Simulation summary

Y3AgGeS7 (space group P63) by r2SCAN -> root mean square atomic displacement (S, ∥ c, 298 K) 0.094 Å, r.m.s. amplitude of thermal vibration of S transverse to the c-axis at T = 298 K 0.091 Å
SrYAgTe₃ (strontium yttrium silver telluride) (space group Pnma, no. 62) by r²SCAN+rVV10 -> r.m.s. amplitude of vibration of silver parallel to the a axis at 298 K 0.144 Å, b-axis RMS displacement of Ag at 298 K 0.134 Å, root mean square atomic displacement (Ag, ∥ c, 298 K) 0.141 Å, r.m.s. amplitude of vibration of strontium parallel to the a axis at 298 K 0.116 Å, b-axis RMS displacement of Sr at 298 K 0.100 Å, root mean square atomic displacement (Sr, ∥ c, 298 K) 0.150 Å
Al₂GeO₄ (space group Ama2, no. 40) by r2SCAN -> r.m.s. amplitude of vibration of oxygen parallel to the a axis at 298 K 0.098 Å, b-axis RMS displacement of O at 298 K 0.103 Å, root mean square atomic displacement (O, ∥ c, 298 K) 0.090 Å
BaLa₂ZnS₅ (barium lanthanum zinc sulfide) (space group I4/mcm, no. 140) by r2SCAN -> root mean square atomic displacement (S, ∥ c, 298 K) 0.101 Å, r.m.s. amplitude of thermal vibration of S transverse to the c-axis at T = 298 K 0.106 Å
ZnMnTi(PO₄)₃ (space group Cc, no. 9) by r²SCAN+U -> r.m.s. amplitude of vibration of titanium parallel to the a axis at 298 K 0.068 Å, b-axis RMS displacement of Ti at 298 K 0.073 Å, root mean square atomic displacement (Ti, ∥ c, 298 K) 0.071 Å, r.m.s. amplitude of vibration of phosphorus parallel to the a axis at 298 K 0.082 Å, b-axis RMS displacement of P at 298 K 0.068 Å, root mean square atomic displacement (P, ∥ c, 298 K) 0.078 Å
Ca₇IrN₆ (calcium iridium nitride) (space group Ibam, no. 72) by r2SCAN -> r.m.s. amplitude of vibration of calcium parallel to the a axis at 298 K 0.082 Å, b-axis RMS displacement of Ca at 298 K 0.081 Å, root mean square atomic displacement (Ca, ∥ c, 298 K) 0.091 Å, r.m.s. amplitude of vibration of iridium parallel to the a axis at 298 K 0.065 Å, b-axis RMS displacement of Ir at 298 K 0.056 Å, root mean square atomic displacement (Ir, ∥ c, 298 K) 0.077 Å
Sr₄Ti₃IrO₁₂ (strontium titanium iridium oxide) (space group P4/m, no. 83) by r2SCAN -> root mean square atomic displacement (Sr, ∥ c, 298 K) 0.081 Å, r.m.s. amplitude of thermal vibration of Sr transverse to the c-axis at T = 298 K 0.082 Å, root mean square atomic displacement (Ti, ∥ c, 298 K) 0.068 Å, r.m.s. amplitude of thermal vibration of Ti transverse to the c-axis at T = 298 K 0.058 Å, root mean square atomic displacement (Ir, ∥ c, 298 K) 0.044 Å, r.m.s. amplitude of thermal vibration of Ir transverse to the c-axis at T = 298 K 0.045 Å
Sr₄Zr₃TiO₁₂ (strontium zirconium titanium oxide) (space group P1̄, no. 2) by r2SCAN -> r.m.s. amplitude of vibration of strontium parallel to the a axis at 298 K 0.089 Å, b-axis RMS displacement of Sr at 298 K 0.097 Å, root mean square atomic displacement (Sr, ∥ c, 298 K) 0.090 Å, r.m.s. amplitude of vibration of zirconium parallel to the a axis at 298 K 0.059 Å, b-axis RMS displacement of Zr at 298 K 0.059 Å, root mean square atomic displacement (Zr, ∥ c, 298 K) 0.063 Å